When V5Pd (space group C2/m) is calculated with HSE06, the near-Fermi-level density of states (DOS, window half-width ≈ 0.4 eV) is 0.653 states/eV per atom.